Formula, Symmetry, System, Method, Remark, Result, observed
Mg2MnPd5, Pbam, -, GGA-PBEsol, -, "maximum current spin polarization in any direction (electron–phonon scattering only) 7 %; magnitude of the mean phonon-limited current spin polarization 1 %; ρ_el-ph (T = 300 K, lowest-resistivity direction) 8.54 μΩ·cm", -
ordered CdTe0.5Se0.5, P-4m2, -, "AMSET without the carriers' screening of phonons (r2SCAN's bands fitted to HSE06's, with spin-orbit coupling)", -, "Fröhlich scattering fraction for holes in the impurity-free crystal at 600 K 94 %; thermoelectric power factor (PF) anisotropy ratio, best/worst axis, with hole doping optimized for the best axis (AMSET, T = 600 K) 1.1; doping-optimised p-type AMSET power factor along the most favourable axis at 600 K 9.4 μW/(cm K²); p-type conductivity at p = 10¹⁹ cm⁻³ and 600 K (AMSET) 24 S/cm; AMSET carrier mobility at a p-type doping level of 10¹⁹ cm⁻³ and T = 600 K 15 cm²/(V s)", -
(110) Nb6Ni16Si7 surface, Fm-3m, no spin, r²SCAN, -, γ_surf 2.50 J/m2, -
wurtzite BeO, P63mc, -, r²SCAN, -, bulk modulus B_0 225 GPa, bulk modulus = 220 GPa (room temperature or extrapolated to static limit)
Fe3Co4Al, P4/mmm, -, r²SCAN, -, maximum local magnetic moment 3.07 Bohr magnetons; net magnetization 1.90 T; absolute spin polarisation at the Fermi level 74 %; E(lowest non-FM order) − E(FM) 250 meV per magnetic atom, -
U2Co2In, P4/mbm, -, r²SCAN, -, formation energy from the elements -0.07 eV atom⁻¹, -
AlB2-type ScB2, P6/mmm, -, "r2SCAN, harmonic", -, ω_max (r2SCAN) 799 cm-1; r2SCAN minimum phonon frequency ω_min over cell-doubling modes (< 0 if imaginary) 259 cm-1; r2SCAN ratio of the top to the bottom of the first phonon gap (1 if gapless) 1; harmonic vibrational heat capacity per unit volume at 298 K calculated with r2SCAN 2.639 MJ/(m³·K), -
ordered Cd0.2Zn0.8Se0.8S0.2, I-4, -, r²SCAN, -, calculated density 5.19 g/cc; cohesive energy E_c 2.85 eV atom⁻¹, -
Ba3SiO, Pnma, -, "r2SCAN, at 300 K with vibrations", -, r2SCAN volume at 300 K including vibrational effects 31.35 Å3/atom, -
(310) Zr3Al2O surface, P4/mbm, -, r²SCAN, -, E_vac − E_F 3.71 eV, -
BaCdIn, C2/m, -, r²SCAN, -, intrinsic resistivity at 300 K 67.0 μΩ·cm, -
Ti2AlGe3, Amm2, -, r2SCAN+rVV10, -, net spin moment 0.00 μB per atom, -
TaGe, P213, -, "the Boltzmann equation for a metal (on r2SCAN's electron-phonon coupling, with PBEsol's spin-orbit correction)", -, "conduction-electron mean free path at 300 K calculated with r2SCAN plus any correction for spin-orbit interaction 8.0 nm; phonon-limited electrical resistivity at 300 K (r2SCAN, including any spin-orbit correction) 22.99 μΩ·cm; r2SCAN resistivity of a square wire of width 8 nm at 300 K, including any spin-orbit correction 46.6 μΩ·cm; electron mean free time in the Drude model at 300 K 12.5 fs; maximum-to-minimum directional resistivity ratio from r2SCAN with any spin-orbit coupling correction 1.00; minimum over directions of the phonon-limited resistivity ρ at 300 K (r2SCAN, with SOC correction if any) 22.99 μΩ·cm", -
SrLa2Se4, I-42d, -, r2SCAN+rVV10, -, calculated density 5.96 g/cc; energy relative to competing phases -16 meV atom⁻¹; cohesive energy E_c 5.40 eV atom⁻¹, -
ScSbO4, Cmmm, -, r2SCAN+rVV10, -, bulk modulus B_0 198 GPa, -
tetragonal spinel Mn2TiO4, -, "temperature: 300, grain: 50, mass of: Mn, mass: 24.0", "Boltzmann equation in r2SCAN+U, with Mn's mass set to 24", without scattering by spins, "κ_lat,b(300 K) from r²SCAN+U BTE calculations with the mass of one atomic species changed 7.57 W/(m·K); lattice thermal conductivity along the c axis at 300 K (BTE, r2SCAN+U, one element's mass altered) 8.06 W/(m·K); directionally averaged κ_L (300 K, 50 nm grains, r²SCAN+U phonon BTE, one element's mass modified) 3.70 W/(m·K)", -